Simulation summary

MgPb2I6 (C2/m) | vdW-DF-C09 | directional harmonic mean hole mass ⟨1/mh*⟩⁻¹ 0.781 mₑ